1. α-quartz SiO2(0001) with 9.7 F per nm², etch step (*O)2SiF2 + Cl(g) → (*O)SiClF2 + *O• (Cl• breaking the Si-O back bond, from the Si side), 1.44 nm² cell: HSE06-D3(BJ)//r²SCAN+rVV10 with a CCSD(T) cluster correction (remark: not checked against measurements; without the halogen atom's spin-orbit coupling) adsorption energy of the unreacted molecule (negative = exothermic) -0.14 eV, energy of reaction, separated reactants to product 1.47 eV